First-principles data

LaNb₇O₁₉ (P321) by r²SCAN shifted to the HSE06 gap → refractive index at 589 nm (across c) 2.37, refractive index at 589 nm (along c) 2.44
Sr₃H₅F (Cmcm) by r²SCAN shifted to the HSE06 gap → refractive index at 589 nm (along a) 1.88, refractive index at 589 nm (along b) 1.87, refractive index at 589 nm (along c) 1.88
Fe₂Si₂O₇ (P2₁/c) by r²SCAN+U shifted to the HSE06 gap → refractive index at 589 nm (along b) 1.69, refractive index at 589 nm (along c) 1.70, refractive index at 589 nm (perpendicular to the bc plane) 1.73
Rb₃NpSe₄ (P2/c) by r²SCAN+rVV10 shifted to the HSE06 gap → refractive index at 589 nm (at 9° from c) 1.70, refractive index at 589 nm (along b) 1.79, refractive index at 589 nm (nearly perpendicular to the bc plane) 2.30
BaZnO2 (R-3m) by r²SCAN shifted to the HSE06 gap → refractive index at 589 nm (across c) 1.74, refractive index at 589 nm (along c) 1.90
Sr3B2N4 (P212121) by r²SCAN shifted to the HSE06 gap → refractive index at 589 nm (along a) 2.00, refractive index at 589 nm (along b) 2.18, refractive index at 589 nm (along c) 1.95
K₂Lu(CO₃)(PO₄) (P2₁/m) by r²SCAN shifted to the HSE06 gap → refractive index at 589 nm (along b) 1.52, refractive index at 589 nm (at 12° from a) 1.56, refractive index at 589 nm (at 12° from c) 1.58
Cu2MnSnSe2S2 (C2) by r²SCAN shifted to the HSE06 gap → refractive index at 589 nm (at 12° from c) 3.16, refractive index at 589 nm (along b) 3.29, refractive index at 589 nm (at 15° from a) 3.50